Calculated properties

crystal  space group  method  mass per unit volume [g/cc]  crystal binding energy relative to isolated atoms [eV/atom]
LiBePS4  P-42c  r²SCAN+rVV10  2.05  3.86